{"formula": "4H-CSi", "sg": "P6_3mc", "case": "Sc_Si–Si_C complex, 4H polytype, charge 0, spin 1/2, on the quasi-cubic site of C and the quasi-cubic site of Si, about C3v symmetry, nucleus: C with 4 Si at 1.96 to 1.99 Å and 1 Sc at 2.28 Å, 4.81 Å from the atom with the most spin", "xc": "DD-PBE0 on HSE06 geometries", "isotropic ¹³C hyperfine coupling a [MHz]": -0.31, "axial ¹³C hyperfine coupling b (A∥ = a + 2b) [MHz]": 1.55, "net spin on the atom (in its Voronoi cell) [electrons]": 0.011}
{"formula": "amorphous gallium zinc oxide with an atomic Ga:Zn ratio of 1:2", "case": "O atom (bonded to 2 Ga and 2 Zn; to 1 Ga and 2 Zn without the defect; 3.17 Å from the defect) at an O vacancy (charge 0; the missing O was bonded to 1 Ga and 3 Zn; nearest metals Ga at 1.4 Å, Zn at 2.0 Å, Zn at 2.4 Å, Zn at 2.5 Å and Ga at 3.4 Å)", "xc": "DFT (r2SCAN)", "remark": "such values missed their lab check; a learned potential made the glass; includes a lasting rearrangement of the glass", "quadrupole coupling C_Q of ¹⁷O [MHz]": 3.41, "field-gradient asymmetry η": 0.74}
{"formula": "amorphous indium zinc oxide with an atomic In:Zn ratio of 1:1", "case": "O vacancy (charge 0)", "xc": "DFT (r2SCAN)", "remark": "not checked against measurements; a learned potential made the glass; with the core hole its sign may differ; some sites may ionize in a larger cell; some sites aren't minima in HSE06; some sites include a lasting rearrangement of the glass", "initial-state O 1s binding-energy shift (averaged over the O within 4 Å of the defect, relative to the same atoms without it, mean over 25 sites) [eV]": 0.03, "initial-state O 1s binding-energy shift (averaged over the O within 4 Å of the defect, relative to the same atoms without it, lowest of 25 sites) [eV]": -0.14, "initial-state O 1s binding-energy shift (averaged over the O within 4 Å of the defect, relative to the same atoms without it, highest of 25 sites) [eV]": 0.18, "scatter (1σ) of the initial-state O 1s binding-energy shift (among 25 sites, each averaged over the O within 4 Å of the defect, relative to the same atoms without it) [eV]": 0.07}
{"formula": "amorphous indium zinc oxide with an atomic In:Zn ratio of 5:1", "case": "In atom (bonded to 5 O and 1 H; to 6 O without the defect; 1.90 Å from the defect) at interstitial H (charge -1; as H on metal; nearest metals Zn at 1.7 Å, In at 1.9 Å, In at 2.3 Å, In at 3.1 Å and In at 3.4 Å)", "xc": "LAK on r²SCAN geometries", "remark": "such values missed their lab check, which had only other elements; a learned potential made the glass; usually not the lowest form at this charge", "quadrupole coupling C_Q of ¹¹⁵In [MHz]": 258}
{"formula": "beta-N4Si3", "case": "point defect As_i, charge state +2, 1 unpaired electron", "xc": "PBEsol (partly with r²SCAN force constants) + T-matrix", "remark": "not checked against measurements; the defect's scattering is probably a little low; a charged defect's resonance can depend on the cell's size; leaves out scattering by the defect's spin or reorientation; this method makes the pure crystal's conductivity far too high; rough, as an atom is too loosely held to be harmonic", "lowest resonant phonon-scattering frequency (sharp or broad, from the scattering phase shifts) [THz]": 1.6}
{"formula": "beta-Ga2O3", "case": "C_O–S_O complex, charge +1, spin 1/2, on the O site with 3 Ga at a mean 1.91 Å and the O site with 3 Ga at a mean 1.91 Å, about C1 symmetry, nucleus: O with 3 Ga at 1.84 to 1.92 Å, 2.9 Å from the atom with the most spin", "xc": "DD-PBE0 on HSE06 geometries", "remark": "this charge is never the stable one", "isotropic ¹⁷O hyperfine coupling a [MHz]": -13.4, "axial ¹⁷O hyperfine coupling b (A∥ = a + 2b) [MHz]": -4.90, "quadrupole coupling eQVzz/h of ¹⁷O [MHz]": 6.59, "net spin on the atom (in its Voronoi cell) [electrons]": 0.028}
{"formula": "amorphous mixed oxide of indium, gallium and zinc in the atomic proportions 2:3:1", "case": "Ga atom (bonded to 5 O; 3.92 Å from the defect) at an O vacancy (charge 0; the missing O was bonded to 1 In and 2 Ga; nearest metals Ga at 1.5 Å, In at 1.9 Å, Ga at 2.4 Å, Ga at 3.3 Å and Ga at 3.7 Å)", "xc": "LAK on r²SCAN geometries", "remark": "such values missed their lab check; a learned potential made the glass", "quadrupole coupling C_Q of ⁷¹Ga [MHz]": -36.4}
{"formula": "the reaction Si2Cl6* → 2 SiCl3* on Si-terminated CoSi2(111) precovered with 2.7 (EtCp) per nm²", "case": "1.49 nm² cell", "xc": "harmonic transition-state theory on RPBE//rev-vdW-DF2", "remark": "only an estimate, as no saddle converged; may be too fast, as any rise to the separated fragments isn't counted; the reactant is unbound in this method, so this means little", "log10 of the forward rate constant in s⁻¹ (200 °C)": -10.7, "log10 of the forward rate constant in s⁻¹ (300 °C)": -6.3, "log10 of the forward rate constant in s⁻¹ (400 °C)": -3.2}
{"formula": "(111) face of bare silver", "case": "ordered monolayer of the phosphonic acid C7H9O3P (R-PO(OH)2 → RPO3H* + ½ H2, R = benzyl)", "xc": "rev-vdW-DF2", "remark": "not checked against measurements; a small difference, which magnifies errors", "reaction energy per added molecule (on going from 3.47 to 3.97 per nm², negative if favourable) [eV]": -1.3, "reaction energy per added molecule (on going from 3.97 to 4.63 per nm², negative if favourable) [eV]": -1.6}
{"formula": "amorphous mixed oxide of indium, gallium and zinc in the atomic proportions 1:4:1", "case": "O atom (bonded to 3 Ga; 2.76 Å from the defect) at an O vacancy holding one H (charge -1; as H on metal; the missing O was bonded to 1 In, 1 Ga and 1 Zn; nearest metals Ga at 1.7 Å, In at 2.0 Å, Zn at 2.2 Å, Ga at 3.2 Å and Ga at 3.7 Å)", "xc": "DFT (r2SCAN)", "remark": "not checked against measurements; a learned potential made the glass; metals trap two of the electrons, and in HSE06 such forms are almost never as stable as charge +1; without the cell's charged background, about 0.2 eV higher per unit of positive charge; with the core hole its sign may differ", "initial-state O 1s binding-energy shift (relative to its element's mean in the defect-free film) [eV]": 0.18, "initial-state O 1s binding-energy shift (relative to the same atom without the defect) [eV]": 0.18}
{"formula": "hydroxylated bixbyite Y2O3(111), with 3.1 bridging OH per nm², after adsorbing 1.0 HF per nm²", "case": "removal of one surface atom as H2O(g), 1.94 nm² cell", "xc": "r²SCAN+rVV10", "remark": "not checked against measurements; a rebuilt layer, which a real surface needn't reach; an upper bound", "removal energy (at the easiest site found, with any ligands taken from the surface) [eV]": 1.96}
{"formula": "amorphous indium gallium oxide with an atomic In:Ga ratio of 2:1", "case": "O atom (bonded to 1 In and 2 Ga; to 2 In and 2 Ga without the defect; 2.89 Å from the defect) at an O vacancy (charge 0; the missing O was bonded to 2 In and 1 Ga; nearest metals Ga at 1.5 Å, In at 1.9 Å, In at 2.4 Å, In at 3.2 Å and Ga at 3.3 Å)", "xc": "DFT (r2SCAN)", "remark": "not checked against measurements; a learned potential made the glass; with the core hole its sign may differ", "initial-state O 1s binding-energy shift (relative to its element's mean in the defect-free film) [eV]": 0.33, "initial-state O 1s binding-energy shift (relative to the same atom without the defect) [eV]": -0.08}
{"formula": "α-cristobalite SiO2(101) with 2.4 OSiMe3 and 2.4 OH per nm²", "case": "band of the Si-C stretch of CH3 bonded to Si (one mode per cell) at the reacting site after the step O-H* + HfCl4 → O-HfCl3* + HCl, 1.6 nm² cell", "xc": "r²SCAN+rVV10", "remark": "such values missed their lab check in r2SCAN+rVV10; one of several forms of this termination; the product may have lower forms; less sure, as it couples to atoms that were held", "harmonic wavenumber [cm-1]": 670}
{"formula": "W2C", "sg": "P-31m", "case": "O trapped at a vacancy of C, the lowest of the inequivalent C sites, O next to 4 W and 2 C, including the vacancy's formation, O taken from O2 gas, removed C referred to the pure element", "xc": "RPBE on rescaled r²SCAN geometries", "remark": "not checked against measurements", "solution energy (without zero-point energy) [eV]": -0.47, "solution energy (with zero-point energy from r2SCAN) [eV]": -0.40}
{"formula": "S3SeZn4", "sg": "P-43m", "case": "point defect Sn_Zn, chemically ordered alloy", "xc": "r²SCAN with HSE06 band edges", "remark": "a charge may not be stable; such peaks were too low in GaN", "emission peak if radiative (hole capture at charge 0) [eV]": 0.95}
{"formula": "the product complex of the gas-phase protolysis Sc(Me-amd)Cp2 + HCl → ScCp2Cl + HMe-amd", "case": "singlet; HMe-amd: N,N'-dimethylacetamidine, Me-amd: N,N'-dimethylacetamidinate", "xc": "ωB97X-D3(BJ)", "H-N distance (bond that the reaction forms) [Å]": 1.02, "H-N Mayer bond order (bond that the reaction forms)": 0.90}
{"formula": "silicon-rich a-SiN:H ([H] = 13 at.%, cell composition Si52N56H16)", "case": "reaction Si-Si + NH3 → Si-NH2 + H-Si of one molecule with one Si-Si bond, at one 2.37 Å bond picked as typical, with the attacked Si bonded to 2 N and 2 Si, and the leaving Si to 1 H, 2 N and 1 Si at angles of 100°, 114° and 119° to the bond", "xc": "transition-state theory on r²SCAN+rVV10", "remark": "not checked against measurements; the glass is a bond-switching model; other bonds change too; the highest of 2 saddles; a higher saddle may lie on the way; no tunnelling or back reaction", "log10 of the prefactor in s⁻¹ (including the zero-point term, 25 °C)": 12.2, "log10 of the rate constant in s⁻¹ (once the molecule is beside the bond, 400 °C)": -14.3, "log10 of the rate per bond in s⁻¹ (in equilibrium with the gas at 1 bar, 400 °C)": -16.7, "log10 of the prefactor in s⁻¹ (including the zero-point term, 400 °C)": 11.1, "log10 of the rate constant in s⁻¹ (once the molecule is beside the bond, 900 °C)": -3.9, "log10 of the rate per bond in s⁻¹ (in equilibrium with the gas at 1 bar, 900 °C)": -7.7}
{"formula": "cleavage of the Si–Br bond in the Si(SiH3)3–Br cluster model of halogen-etched silicon by HF2⁻ in aqueous solution", "case": "1 further explicit water, etchant at 1 mol/L, associative path", "xc": "ωB97M-V/SMD//B3LYP-D4", "remark": "this method missed its lab check; no saddle was found, so a constrained structure stands in for it; with so few waters the separated reactants lie too high, so the etchant seems too reactive", "Gibbs energy of the second transition state relative to the separated reactants (Si-Br breaks, 25 °C) [kJ/mol]": -14.8}
{"formula": "Hf0.5Zr0.5O2/SiO2 on Si(001)", "case": "Si atom (bonded to 4 O at 1.57 to 1.70 Å; 3.5 Å from the defect's centre; 0.9 Å into the amorphous Hf0.5Zr0.5O2 from the SiO2/Hf0.5Zr0.5O2 interface nearest the channel's lower face) at an O vacancy (charge +2; 2.3 Å into the amorphous SiO2 from the SiO2/Hf0.5Zr0.5O2 interface nearest the channel's lower face) in a stack", "xc": "PBEsol ΔSCF on HSE06 geometries", "remark": "atoms' shifts narrowly missed their lab check; one small model of the interface; includes a wider rearrangement of the stack; atoms move off their sites; a final state kept from drawing electrons into an empty level; the frozen core made Si's shifts 12% too large in test molecules", "core-level Si 2p binding-energy shift (relative to the same atom without the defect) [eV]": -0.29, "initial-state part of the Si 2p shift (relative to the same atom without the defect) [eV]": -0.20, "final-state (screening) part of the Si 2p shift (relative to the same atom without the defect) [eV]": -0.09}
{"formula": "isolated Sr atom on substrate-free 1T-HfSe2 single layer with a cross-layer Se vacancy pair on nearest-neighbour top and bottom sites", "case": "where the atom settles on the sheet", "xc": "r²SCAN+rVV10", "Bader charge of Sr [e]": 1.43, "Hirshfeld moment of Sr [μB]": 0.01, "net spin moment [μB]": 2, "shortest Sr-Se distance [Å]": 2.98, "shortest Sr-Hf distance [Å]": 3.54}
{"formula": "Os", "sg": "P6_3/mmc", "case": "manganese diffusion via vacancies, substituting for Os, as a complex with a vacant Os site", "xc": "RPBE on r²SCAN geometries", "magnetic moment of Mn (at the transition state) [μB]": 1.67}
{"formula": "unsupported 6-cation-layer slab model of the rutile (P42/mnm) TiO2 (110) surface", "case": "Sc-doped on Ti sites in a 2×1 cell, 2 Sc and 1 O vacancy per 38 Å² cell, bare, dopants in the outermost cation layer", "xc": "LDA on r²SCAN+rVV10 geometries", "remark": "not checked against measurements", "solution energy (taking up bixbyite Sc2O3 and giving off rutile TiO2) [eV per Sc]": 0.653, "change on doping in the vacuum-level step (face near the dopants minus far face) [eV]": -0.62}
{"formula": "SiTi", "sg": "Pnma", "case": "V_Ti migration, self-diffusion, lattice parameters b < c < a, rich limits from the pure elements or spontaneous vacancy formation, competing phases neglected", "xc": "DFT (r2SCAN)", "remark": "this method missed its lab check; diffusion in real samples may be far faster", "activation energy of diffusion with equilibrium vacancies (Ti-rich) [eV]": 6.97, "activation energy of diffusion with equilibrium vacancies (Si-rich) [eV]": 5.36}
{"formula": "amorphous In-Ga-Zn oxide (In:Ga:Zn = 2:1:1)", "case": "O atom (bonded to 1 In, 2 Ga and 1 Zn; 2.93 Å from the defect) at an O vacancy with one H 2.1 Å away (charge -1; as H on metal; the missing O was bonded to 2 Ga and 1 Zn; the metals nearest to the vacant site are Ga at 1.6 Å, Zn at 1.9 Å, Ga at 1.9 Å, Ga at 2.7 Å and Zn at 3.4 Å)", "xc": "LAK on r²SCAN geometries", "remark": "such values missed their lab check; a learned potential made the glass; it may ionize in a larger cell; metals trap two of the electrons, and in HSE06 such forms are almost never as stable as charge +1", "quadrupole coupling C_Q of ¹⁷O [MHz]": 1.87}